Computed values

1. Ni3Sn7 (Im-3m), neutral Sn vacancy (7-fold site), 40-atom cell, Sn-rich: SevenNet-l3i5 (machine-learned potential) E_form -0.35 eV
2. Ga2GeTe (I-42d, no. 122): PBEsol lowest zone-center optical phonon frequency (negative if imaginary) 53.65 cm^-1